1. Mg2AuGa2 [C2/m], Hg substituting for Au, 1 in 6: PBEsol ΔE_sub 0.90 eV
2. Ti3Ta2C4 [C2/m], (001) surface, 19.6 Å film: HSE06 electronic density of states near the Fermi level (within about 0.2 eV) 0.315 states/eV per atom
3. C3Si2W(010) slab [Imm2], 4.8 Å film: PBEsol work function φ 5.40 eV
4. C2La2O(010) slab [C2/c], 8.6 Å film: HSE12s calculated electronic band gap 0.00 eV
5. Mo8W [I4/mmm], neutral oxygen interstitial, 27-atom cell, W-rich: BEEF-vdW (remark: doubtful: it includes the strain energy of another functional's geometry) formation energy E_f 0.65 eV
6. AuCoSn6(10-10) slab [R-3], 9.1 Å film: PBEsol (remark: doubtful: the cells may differ in a second way, such as a distortion that only some of them made, so their differences needn't come from the stated change) γ_surf 0.55 J/m²
7. Ti4RhBi2 [C2/c], neutral Ti vacancy, 28-atom cell, from the pure elements: vdW-DF-cx (remark: doubtful: it includes the strain energy of another functional's geometry) formation energy E_f 1.94 eV
8. O3-type NaS2Ti, neutral sodium interstitial, 28-atom cell, from the pure elements: AM05 (remark: doubtful: it includes the strain energy of another functional's geometry) formation energy E_f 1.82 eV
9. PtSSe [P-3m1], sheet, 4 layers: LDA ionization energy 4.71 eV
10. PtS6Sn2, neutral tin-on-sulfur antisite (next to 3 Sn) in a sheet, 27-atom cell: PBEsol (remark: doubtful) electron affinity (EA) 5.42 eV
11. Re2SeTe3 [P-1], neutral oxygen interstitial, 36-atom cell, from the pure elements: SevenNet-l3i5 (machine-learned potential) (remark: doubtful: it includes the strain energy of another functional's geometry) formation energy E_f -0.06 eV
12. TiRu2Si [Fm-3m], (110) surface, 10.5 Å film: optB88-vdW (remark: doubtful: it includes the strain energy of another functional's geometry) γ_surf 2.58 J/m²
13. IrSr2(110) slab [Fm-3m], 10.1 Å film: r2SCAN avg. NN distance r_NN 3.019 angstrom, slab thickness d between the centres of the outermost atoms 7.764 angstrom, minimum atomic pair distance r_min 2.953 angstrom
14. SrCa3Au2O4Cl2 [Pm]: DD-RSH-CAM calculated electronic band gap 5.18 eV
15. YbZn11 [I4_1/amd]: r2SCAN ΔE_f -0.21 eV per atom
16. B7N5P2 [R3m], boron-site silicon (site 5 of 7), 14.3% Si: HSE12s electronic density of states near the Fermi level (within about 0.4 eV) 0.067 states/eV per atom
17. Hf3Mo2Pd [Cmmm]: PBEsol ΔE_f -0.29 eV per atom
18. AlCaCuZn [R3m], neutral zinc vacancy, 32-atom cell, from the pure elements: SevenNet-0 (machine-learned potential) formation energy E_f 0.72 eV
19. BiInS [C2/m], sheet, 5 layers: r2SCAN+D3(BJ)+SOC calculated direct band gap 0.425 eV
20. MoPt3(110) slab [Pmmm], 9.0 Å film: PBEsol work function φ 5.41 eV
21. GaAl4P2As3 [Imm2], (100) surface, 7.9 Å film: MS0 ionization energy 5.64 eV
22. sinoite (N2OSi2), silicon-site gold, 1 in 16: PBEsol total spin magnetic moment of the cell 1 Bohr magnetons, largest single-site spin moment (m_max) 0.225 Bohr magnetons
23. chalcopyrite-type Sb2SnZn, tin-site iron, 1 in 8: SevenNet-0 (machine-learned potential) ΔE_sub 1.60 eV
24. Hf2RuSi2(100) slab [P4/mbm], 9.4 Å film: HSE06 work function φ 4.17 eV